According to r2SCAN+rVV10, the etch step (*C)3CH + O(g) → (*C)3C• + OH(g) (O• taking H) on diamond(111), with one H on each top C atom (0.88 nm² cell) (remark: the gas has taken charge in one state, which semilocal DFT tends to put too low) has a zero-point correction to the adsorption energy before reaction of 0 eV.
At the r2SCAN+rVV10 level, the ligand transfer F* + HfCl4 → Cl* + HfFCl3, which hands Cl to a top Li atom (originally bonded to 5 F) on LiF(100) (1.18 nm² cell) shows a zero-point correction to the adsorption energy before reaction of 0.01 eV and a zero-point correction to the reaction energy (from the separated reactants to the separated products) of 0.00 eV.
According to r2SCAN+rVV10, the reaction ZnEt2 → ZnEt* + Et* (dissociative adsorption) on bare amorphous InGaZnO4 (1.16 nm² cell) (remark: one patch of a glass that a learned potential made) has a zero-point correction to the adsorption energy before reaction of -0.01 eV and a zero-point correction to the reaction energy (from the separated reactants to the product) of 0.00 eV.
At the r2SCAN+rVV10 level, the etch step Cl2(g) → 2 Cl (each on 1 Si) (Cl2 breaking its Cl-Cl bond) on bare 4H-SiC (11-20) slab (surface area of 1.07 nm² per cell) shows a zero-point correction to the adsorption energy before reaction of 0.02 eV.
According to r2SCAN+rVV10, the ligand transfer F* + Sn(acac)2 → acac* + SnF(acac), which hands acac to a top Hf atom (originally bonded to 6 F) on HfF4 surface with (100) orientation (surface area of 1.52 nm² per cell) has a zero-point correction to the adsorption energy before reaction of 0 eV and a zero-point correction to the reaction energy (from the separated reactants to the separated products) of 0.01 eV.
At the r2SCAN+rVV10 level, the reaction Al-O-H* + Sn(NMe2)4 → Al-O-Sn(NMe2)3* + HNMe2 (next cycle's ligand exchange; following O-H* + AlMe3 → O-AlMe2* + CH4 and then O-AlMe2* + H2O → O-AlMe(OH)* + CH4 and then O-AlMe(OH)* + H2O → O-Al(OH)2* + CH4; the grafted Al is bonded to one O and one OH of the surface) on (101) surface of α-cristobalite SiO2 with 4.9 Q³ silanols per nm² (in-plane supercell area of 1.63 nm²) (remark: includes a rearrangement of the surface; the starting surface has a lower form) shows a zero-point correction to the adsorption energy before reaction of 0.04 eV.
At the r2SCAN+rVV10 level, the ligand transfer F* + Ga(NMe2)3 → NMe2* + GaF(NMe2)2, which hands NMe2 to a top Ga atom (originally bonded to 5 F) on (01-12) GaF3 at the fivefold site (surface area of 2.01 nm² per cell) shows a zero-point correction to the adsorption energy before reaction of 0.11 eV.
According to r2SCAN+rVV10, the reaction O-H* + HfCl4 → O-HfCl3* + HCl (first ligand exchange) on hydroxylated monoclinic HfO2(-111), with 2.3 terminal OH, 2.3 bridging OH and 2.3 H2O per nm² (in-plane supercell area of 1.31 nm²) (remark: includes a rearrangement of the surface; other bonds change too) has a zero-point correction to the adsorption energy before reaction of 0.02 eV.
At the r2SCAN+rVV10 level, the etch step (*Si)3SiCl + F(g) → Si-F-Si, with the radical bridging the two atoms whose bond has parted (F• breaking the Si-Si back bond) on Si(111), with one Cl on each top Si atom (1.15 nm² cell) (remark: the gas has taken charge in one state, which semilocal DFT tends to put too low) shows a zero-point correction to the adsorption energy before reaction of 0.01 eV.
At the r2SCAN+rVV10 level, the etch step SF4(g) → F (on 1 Ni) + SF3 (on 2 Ni and 1 O), with the surface's Ni-O parted (SF4 breaking its S-F bond) on pristine NiO(100) surface (surface area of 1.38 nm² per cell) (remark: no Hubbard U; the adsorbed state is a chemically bound adduct; the path starts from an adduct) shows a zero-point correction to the adsorption energy before reaction of 0.01 eV.
At the r2SCAN+rVV10 level, the reaction O-H* + SnMe(NMe2)3 → O-SnMe(NMe2)2* + HNMe2 (first ligand exchange) on OH-covered bixbyite In2O3(111), bridging OH site density 3.4 per nm² (A = 1.78 nm² per surface cell) shows a zero-point correction to the adsorption energy before reaction of -0.02 eV and a zero-point correction to the reaction energy (from the separated reactants to the separated products) of 0.05 eV.
At the r2SCAN+rVV10 level, the reaction O-H* + Ti(OEt)4 → O-Ti(OEt)3* + EtOH (first ligand exchange) on hydroxylated anatase TiO2(001) surface with a terminal OH density of 4.7 nm⁻² (A = 1.28 nm² per surface cell) shows a zero-point correction to the adsorption energy before reaction of 0.02 eV.
According to r2SCAN+rVV10, the reaction O-SnMe(NMe2)2* + H2O → O-SnMe(NMe2)(OH)* + HNMe2 (co-reactant's ligand exchange; following O-H* + SnMe(NMe2)3 → O-SnMe(NMe2)2* + HNMe2; the grafted Sn is bonded to one O and one OH of the surface) on hydroxylated rutile SnO2(110), with 4.7 terminal OH and 4.7 bridging OH per nm² (1.29 nm² cell) (remark: sensitive to the slab's thickness) has a zero-point correction to the adsorption energy before reaction of 0.10 eV and a zero-point correction to the reaction energy (from the separated reactants to the separated products) of 0.13 eV.
At the r2SCAN+rVV10 level, the ligand transfer F* + AlCl(CH3)2 → Cl* + AlF(CH3)2, which hands Cl to a top Al atom (originally bonded to 2 O and 2 F; already with 1 Cl in place of as many F) on fluorinated α-Al2O3(0001) with 10.2 F/nm² (surface area of 1.37 nm² per cell) (remark: the starting surface has a lower form) shows a zero-point correction to the adsorption energy before reaction of 0.05 eV and a zero-point correction to the reaction energy (from the separated reactants to the separated products) of 0.00 eV.